Simulation summary

Q: What does SevenNet-l3i5 (machine-learned potential) give for MgY$_{3}$N [R$\bar{3}$c] (remark: doubtful)?
A: The volume is 23.2 Å³/atom.

Task: estimate the GGA-PBEsol result for Mg$_{4}$ZrAg$_{5}$ [P4/mmm].
Answer: volume 18.0 Å³/atom

Task: estimate the r²SCAN result for Fr$_{3}$K$_{2}$AgSb$_{2}$ [R$\bar{3}$m].
Answer: lattice constant a 6.350 Å, lattice constant c 29.78 Å, density 5.262 g/cm³, mean distance to the nearest neighbour 3.374 Å and mean distance from Sb to its nearest neighbour 2.708 Å

Task: estimate the LDA result for the (110) face of Ti$_{4}$NiZn [P4/mmm] (8.4 Å thick film).
Answer: magnetic moment 0.19 μB/atom

Task: estimate the SCAN result for a neutral vacant Au site (10-fold site) in Au$_{7}$AgGa$_{2}$Sb$_{2}$ [I4/mmm] (24 atoms/cell).
Answer: density of states within about 0.4 eV of the Fermi level 0.362 states/eV per atom

Q: What does r2SCAN+rVV10 give for Co$_{5}$RuGe$_{2}$Si [Amm2]?
A: The magnetic moment is 0.77 μB/atom.

Task: estimate the HISS+SOC result for the (110) face of CsBr$_{2}$ [I4/mmm] (3.4 Å thick film).
Answer: computed smallest direct gap 3.769 eV

Q: What does GGA-PBEsol give for a neutral Fe-on-La antisite in LiLa$_{2}$FeO$_{6}$ [R$\bar{3}$] (40-atom supercell, referenced to the pure elements) (remark: not the ground state)?
A: The formation energy is 8.07 eV.

Task: estimate the B3PW91 result for a neutral vacant P site (next to 1 Ga and 3 In) in InGa$_{3}$P$_{2}$As$_{2}$ [P3m1] (32 atoms/cell) (remark: doubtful).
Answer: net spin moment of the cell 0.500 μB and largest spin moment on one atom 0.064 μB

Q: What does GGA-PBEsol give for Na replacing Si in hexagonal yttrium disilicide (6.25% Na substitution) (remark: doubtful)?
A: The density of states within about 0.4 eV of the Fermi level is 0.477 states/eV per atom.

Q: What does r²SCAN give for La replacing Sr in Sr$_{3}$Pt [P312] (substitution level 1/18)?
A: The density of states within about 0.4 eV of the Fermi level is 0.657 states/eV per atom.

Task: estimate the HSE result for the (110) face of B$_{2}$NP [Pmc2$_{1}$] (7.5 Å thick film).
Answer: computed band gap 1.93 eV

Q: What does PBEsol+DMFT give for Sr$_{2}$MoWO$_{6}$ [C2/m]?
A: The largest lasting moment of a d shell in the paramagnet is 1.104 μB, the largest instantaneous moment of a d shell is 1.978 μB and the mass enhancement of the quasiparticles is 2.194.

Task: estimate the PET-OMat-S (machine-learned potential) result for Co$_{3}$IrAl$_{2}$Ga$_{2}$ [Pmmm].
Answer: volume 12.4 Å³/atom

Task: estimate the GGA-PBEsol result for a sheet of TiSn$_{4}$Se$_{10}$.
Answer: work function 5.74 eV

Task: estimate the MACE-MPA-0 (machine-learned potential) result for SrY$_{3}$Au$_{4}$Al$_{4}$ [Pm].
Answer: volume 21.8 Å³/atom